We ran PBEsol+DMFT on GaCoRuV(110) (F$\bar{4}$3m) (slab thickness = 4.1 Å) and found that its largest local d moment surviving at long times in the paramagnet is 0.236 μB, its highest instantaneous on-site magnetic moment of the d electrons is 1.858 μB and its ratio of the quasiparticle effective mass to the band mass is 1.355.

We ran SevenNet-l3i5 (machine-learned potential) on a neutral Ti-on-In antisite in Hf9TiIn2 (P4/mmm) (24-atom cell, from the pure elements) and found that its defect formation enthalpy ΔH$_{f}$ is 0.65 eV.

We ran HSE12 on Ga$_{2}$AlLi$_{3}$O$_{6}$(010) (Cm) (slab thickness = 13.8 Å) (remark: doubtful: it includes the strain energy of another functional's geometry) and found that its γ$_{surf}$ is 0.78 J m⁻².

We ran N12 on CeLi$_{2}$N$_{2}$(10$\bar{1}$1) (P$\bar{3}$m1) (slab thickness = 8.0 Å) and found that its computed minimum direct band gap is 1.090 eV.

When As$_{S}$ (next to 3 Ba and 3 Ca) in CaBa$_{2}$S$_{3}$ (P$\bar{3}$m1) (1/12 substitution) is calculated with B3LYP, the computed occupied-unoccupied gap is 1.372 eV, the M$_{tot}$ per cell is 1 μB and the largest on-site spin moment is 0.339 μB.

We ran PBEsol on Zn$_{Ta}$ in tantalum tetratelluride (C2/c) (1/6 substitution) and found that its unit-cell parameter a is 9.223 Å, its lattice parameter b is 9.191 Å, its c-axis lattice parameter is 6.906 Å, its mean dopant-site bond length (CN = 8) is 2.897 Å and its relative change in volume per atom is 1.752 %.

When the (010) surface of monoclinic wolframite-type CuWO4 (P2/c) (16.6 Å film) is calculated with PBEsol (remark: not the ground state; doubtful: two programs disagree under PBEsol), the magnetic moment per atom is 0.16 μ_B/atom.

When Mo2Ga2C (P63/mmc) is calculated with r2SCAN+rVV10, the E$_{form}$ is -0.17 eV atom⁻¹.

When a neutral Br vacancy (site 1 of 2) in Cs2AsBr5 (I4mm) (32-atom supercell, referenced to the pure elements) is calculated with PBEsol, the defect formation enthalpy ΔH$_{f}$ is 1.77 eV.

We ran r2SCAN on a neutral Mg-on-Al antisite (site 1 of 4) in Mg3LaAl8 (P3) (36-atom cell) and found that its mean radial shift ⟨Δr⟩ of the defect's first neighbours (negative if inward) is 0.053 Å and its displacement d$_{max}$ of the most displaced host atom is 0.093 Å.

We ran r2SCAN+SOC on TlRbI$_{2}$(10$\bar{1}$0) (R$\bar{3}$m) (slab thickness = 5.8 Å) (remark: doubtful: it includes the strain energy of another functional's geometry) and found that its γ$_{surf}$ is 0.16 J m⁻².

When the (110) surface of W2IrPt (P4/mmm) (3.9 Å film) is calculated with PBEsol, the E$_{vac}$ − E$_{F}$ is 4.71 eV.